w-aluminum nitride, Ge_Al–Be_Al pair, charge -1, spin 1/2, about Cs symmetry, nucleus: Al with 4 N at 1.89 to 1.91 Å, 2.94 Å from the atom with the most spin, mean of 2 alike, the lower in isotropic coupling's size of 2 such
functional: HSE06 hybrid DFT
remark: this charge is never the stable one
²⁷Al quadrupolar coupling constant: -2.60 MHz
EFG asymmetry parameter η: 0.62
∫(ρ↑ − ρ↓) dV over the atom's Voronoi cell: 0.001 electrons
s-orbital spin population in the atom's PAW sphere: -0.001 electrons
p-orbital spin population in the atom's PAW sphere: -0.001 electrons

α-alumina in R-3c, #167, F_O–Cl_O pair, charge +1, spin 1/2, about C1 symmetry, nucleus: Al with 4 O at 1.77 to 2.01 Å and 1 Cl at 2.18 Å, 2.56 Å from the atom with the most spin
functional: PBEsol on HSE06 geometries
remark: this charge is never the stable one; the sign means little, as η is near 1
²⁷Al quadrupolar coupling constant: -5.41 MHz